Computed values

LaIn3 (Pm-3m) by r2SCAN+rVV10 => modulus of volume elasticity 58 GPa, shear modulus 32 GPa, elastic modulus (E) 80 GPa
intermetallic Ba₃Ir₄Sn₄ (I4̄3m) by r2SCAN+rVV10 => modulus of volume elasticity 98 GPa, shear modulus 43 GPa, elastic modulus (E) 112 GPa
Ba2Ru2HgAs2 (I4/mmm) by r2SCAN+rVV10 => modulus of volume elasticity 57 GPa, shear modulus 35 GPa, elastic modulus (E) 87 GPa
CoRhO₂(OH)₂ (C2/m) by r2SCAN+rVV10 => modulus of volume elasticity 179 GPa, shear modulus 59 GPa, elastic modulus (E) 160 GPa
WSiO₅ (P4/n) by r2SCAN+rVV10 => modulus of volume elasticity 62 GPa, shear modulus 63 GPa, elastic modulus (E) 141 GPa
CsBeBN2 (Fmmm) by r2SCAN+rVV10 => modulus of volume elasticity 87 GPa, shear modulus 50 GPa, elastic modulus (E) 126 GPa
AuPbSn (P63mc) by r2SCAN+rVV10 => modulus of volume elasticity 55 GPa, shear modulus 11 GPa, elastic modulus (E) 30 GPa
Bi₂UO₆ (bismuth uranium oxide) (P3̄m1) by r2SCAN meta-GGA => modulus of volume elasticity 161 GPa, shear modulus 54 GPa, elastic modulus (E) 145 GPa
CsLuTe₂ (cesium lutetium telluride) (P3̄m1) by r2SCAN+rVV10 => modulus of volume elasticity 32 GPa, shear modulus 19 GPa, elastic modulus (E) 47 GPa
Sr₄Ti₃GeO₁₂ (Im3̄m) by r2SCAN meta-GGA => modulus of volume elasticity 191 GPa, shear modulus 125 GPa, elastic modulus (E) 308 GPa
half-Heusler VRuSb by r2SCAN+rVV10 => modulus of volume elasticity 181 GPa, shear modulus 55 GPa, elastic modulus (E) 149 GPa
Ac₂ZnGeO₆ (Fm3̄m) by r2SCAN meta-GGA => modulus of volume elasticity 181 GPa, shear modulus 98 GPa, elastic modulus (E) 249 GPa